Simulation summary

According to harmonic transition-state theory on RPBE//rev-vdW-DF2, *CH3OH → *CH2OH + *H over Mo(110) has a log10 of the forward rate constant in s⁻¹ (200 °C) of 3.9, a log10 of the forward rate constant in s⁻¹ (300 °C) of 5.3, a log10 of the forward rate constant in s⁻¹ (400 °C) of 6.3, a log10 of the backward rate constant in s⁻¹ (300 °C, per site at unit coverages) of 2.7 and a log10 of the reaction probability per collision from the gas (300 °C) of -8.7.

At the harmonic transition-state theory on rev-vdW-DF2 level, the reaction Ru(CH3)Cp(CO)2* + O* → Ru(CH2)Cp(CO)2* + OH* on Ru(0001) (remark: this method missed its lab check on barriers) shows a log10 of the forward rate constant in s⁻¹ (200 °C, per site at unit coverages) of 0.0, a log10 of the forward rate constant in s⁻¹ (300 °C, per site at unit coverages) of 2.2, a log10 of the forward rate constant in s⁻¹ (400 °C, per site at unit coverages) of 3.8 and a log10 of the backward rate constant in s⁻¹ (300 °C, per site at unit coverages) of 2.2.

At the harmonic transition-state theory on optB88-vdW//rev-vdW-DF2 level, *CH3CH2C → *CH3CHC + *H over Rh(111) (remark: the same calculation in rev-vdW-DF2 missed its lab check on barriers) shows a log10 of the forward rate constant in s⁻¹ (200 °C) of 5.1, a log10 of the forward rate constant in s⁻¹ (300 °C) of 6.4, a log10 of the forward rate constant in s⁻¹ (400 °C) of 7.4 and a log10 of the backward rate constant in s⁻¹ (300 °C, per site at unit coverages) of 7.1.